Computed values

Crystal & Space group & Functional & Result \\
\hline
La$_{3}$Ag$_{3}$Zn$_{8}$ & Immm, #71 & DFT-r2SCAN & nearest-neighbour spacing d(Zn–Zn) 2.53 Å; nearest-neighbour bond length d(Ag–Zn) 2.65 Å; nearest-neighbour bond length d(La–Zn) 3.13 Å \\
Sc$_{3}$AuGa$_{3}$ & Imm2, #44 & DFT-r2SCAN & E$_{f}$ -0.69 eV/atom \\
Ba$_{2}$CuAgN & P2$_{1}$/m, #11 & r²SCAN+rVV10 & ρλ along the worst axis 292 ×10⁻¹⁶ Ω m² \\
ordered Ga$_{0.5}$Al$_{0.5}$N & P3m1, #156 & GW (G0W0 from r²SCAN) & computed energy gap 4.70 eV \\
Ba3Mg7In2 & P2/m & DFT-r2SCAN & ratio of absorption cross-section to particle volume for a small sphere suspended in water at wavelengths of 400 to 700 nm 24 μm²/μm³; ratio of absorption cross-section to particle volume for a small sphere suspended in water at wavelengths of 700 to 1350 nm 6.5 μm²/μm³ \\
CaLa4Ru2 & P21/m & DFT-r2SCAN & ω$_{p}$ 1.70 eV; RMS Fermi velocity 2.41 ×10⁵ m/s; ρ$_{0λ}$ product 43.6 ×10⁻¹⁶ Ω m²; minimum plasma frequency 1.44 eV; maximum plasma frequency 1.97 eV; best-axis ρλ 35.7 ×10⁻¹⁶ Ω m² \\
Rb4Ga2S5 & P-1 & r²SCAN+rVV10 & Rb 4p orbital occupancy per atom 6.0; occupied Rb 4p band center relative to the valence band maximum -10.18 eV; Ga 4s orbital occupancy per atom 0.9; occupied Ga 4s band center relative to the valence band maximum -6.94 eV; Ga 4p orbital occupancy per atom 1.7; S 3p orbital occupancy per atom 5.0 \\
Y$_{6}$PoO$_{12}$ & R$\bar{3}$, #148 & DFT-HSE06 & computed energy gap 2.83 eV \\
HfZn$_{2}$In & P4/mmm, #123 & DFT-r2SCAN & computed energy gap 0.00 eV \\
HfTiNi$_{4}$Al$_{2}$ & P4/mmm, #123 & DFT-r2SCAN & unscreened Drude ħω_p 4.38 eV; energy of the lowest-lying plasmon 16.28 eV; solar absorptance of an opaque sample 47 %; visible light transmittance of a 10 nm film 25 %; width of the hyperbolic region 0.00 eV; average interband dielectric loss factor ε″ over the 800–2500 nm band 27 \\
AgPuCl$_{6}$ & R$\bar{3}$, #148 & r²SCAN+U & average atomic basin volume of silver from Bader analysis 18.1 Å³; average atomic basin volume of plutonium from Bader analysis 17.1 Å³; average atomic basin volume of chlorine from Bader analysis 30.5 Å³ \\
PrAgOSe & P4/nmm, #129 & DFT-r2SCAN & m$_{h}$ (∥ ab) 0.60 m_e; effective mass of holes in the c direction 1.5 m_e \\